* monoclinic Lu2ScAlO6 in C2/m, Ti_Sc, 1 in 4: vdW-DF2 total spin magnetic moment of the cell 1 μB, maximum site-projected spin moment 0.789 μB
* Ga2Al3BN6 in R3, neutral B vacancy, 48-atom cell: r2SCAN+D4 total spin magnetic moment of the cell 3 μB, maximum site-projected spin moment 0.536 μB
* GdVO4 in I41/amd, Br substituting for O, 1 in 24: DFT-PBEsol total spin magnetic moment of the cell 43 μB, maximum site-projected spin moment 6.883 μB
* Li6CoO4 in P42/nmc, Zn substituting for Li (site 2 of 2), 1 in 24: DFT-PBEsol total spin magnetic moment of the cell 11 μB